DFT results

crystal  symmetry  system  method  remark  result  measured
Ni5 Si1(010) slab  Cmmm, #65  t_film = 5.1 Å  r²SCAN  -  γ_surf 2.5 J/m^2  -
Hf3Ta2NbC6  P3m1  Ti substituting for Hf (site 2 of 3), 1 in 9  r²SCAN  -  substitutional energy 0.3 eV  -
scheelite-type ZrGeO4  -  cadmium-on-zirconium substitution (Cd_Zr), on 1 of 4 sublattice sites  LDA  -  total spin magnetic moment of the cell 2 Bohr magnetons; highest spin moment of any atom 0.262 Bohr magnetons  -
Sc3 Si2 Sn3  P-62m, #189  -  PBEsol+SOC  -  calculated Eg 0.0 eV  -
FeGeO3 clinopyroxene(001) slab  -  t_film = 5.0 Å  r2SCAN+rVV10  -  ionization potential 4.9 eV  -
C1 N5 Nb2 Ti4(100) slab  C2/m, #12  t_film = 9.1 Å  PET-OMAD-S (machine-learned potential)  -  γ_surf 2.6 J/m^2  -
Ta3Se4  P63/m  -  r²SCAN  -  a-axis length 10.12 Å; c-axis length 3.440 Å; mass per unit volume 9.349 g cm⁻³; average nearest-neighbor distance 2.608 Å; shortest interatomic distance 2.588 Å  -
V2NiCu  P4/mmm  neutral V-on-Ni antisite, 36-atom cell  vdW-DF3-opt1  -  density of electronic states g(E) within roughly 0.4 eV on either side of the Fermi level 1.103 states/eV per atom  -
In1 Te1  Fm-3m, #225  neutral missing tellurium atom (v_Te), supercell size: 32 atoms  PBEsol  -  density of electronic states g(E) within roughly 0.4 eV on either side of the Fermi level 0.387 states/eV per atom  -
Cl3 Fr1 Tl1(110) slab  Fm-3m, #225  t_film = 11.7 Å  PBEsol  -  γ_surf 0.1 J/m^2  -
Ce2 O2 S1(11-20) slab  P-3m1, #164  t_film = 3.9 Å  PBEsol  -  total magnetic moment per atom 0.4 μB/atom  -
Ti4P3  I-43d  neutral N interstitial, 28-atom cell  PBEsol  -  density of electronic states g(E) within roughly 0.4 eV on either side of the Fermi level 0.635 states/eV per atom  -
Al2 As6 In5 P1  Imm2, #44  -  HSE06  -  calculated largest eigenvalue gap in the neighborhood of the Fermi level 1.024 eV; calculated energy separation between the highest filled and lowest empty states 1.024 eV  -
pyrite-type GeN2  Pa-3, #205  fluorine-on-nitrogen substitution (F_N), F doping level: 12.5%  LDA  -  calculated largest eigenvalue gap in the neighborhood of the Fermi level 2.063 eV; calculated energy separation between the highest filled and lowest empty states 2.063 eV  -
As4 Ni3 Pd1 Ti1 Zr2  P1, #1  neutral missing arsenic atom (v_As) (9-fold site), supercell size: 33 atoms, reference: pure elements  r²SCAN  -  energy of formation 3.4 eV  -
YNi4Sb2  P42/mnm  -  PBEsol  -  volume 16 Å^3/atom  -
Cd2 Pb1 Sn2 Te5  Cm, #8  -  r²SCAN  -  mass per unit volume 6.984 g cm⁻³; average nearest-neighbor distance 3.057 Å; a-axis length 14.00 Å; cell length b 6.335 Å; c-axis length 9.875 Å; lattice angle β of the conventional cell 134.8 deg  -
Al5 As4 Ga2 Sb3  R3m, #160  neutral missing aluminum atom (v_Al) (site 4 of 5), supercell size: 42 atoms, reference: pure elements  r²SCAN  doubtful  energy of formation 4.0 eV  -
Ru2 Ta1 Ti3(110) slab  P4/mmm, #123  t_film = 8.6 Å  SevenNet-l3i5 (machine-learned potential)  -  γ_surf 1.9 J/m^2  -
NaCl-type MnN  -  -  LDA  not the ground state  density of electronic states g(E) within roughly 0.4 eV on either side of the Fermi level 0.717 states/eV per atom; spin polarization around the Fermi energy -7.08 %; highest spin moment of any atom 2.770 Bohr magnetons  MnN (θ, tetragonally distorted rocksalt, I4/mmm): ordered moment = 3.3 μB (for Mn, 298 K, neutron powder diffraction)
Cl1 H2 La1  R-3m, #166  -  r2SCAN+D4  -  calculated lowest direct bandgap 3.168 eV  -
Ba1 F6 Si1  R-3m, #166  -  HSE06  -  formation energy per atom -3.7 eV per atom  formation enthalpy = -2894 kJ/mol (298 K)
Mg2NiSi  P63/mmc  (10-10) surface, 3.5 Å film  HSE12s  doubtful: it includes the strain energy of another functional's geometry  γ_surf 1.1 J/m^2  -
Cl6 Cs2 Fe1 Li1(110) slab  Fm-3m, #225  t_film = 14.1 Å  r²SCAN  not the ground state  highest spin moment of any atom 4.049 Bohr magnetons  -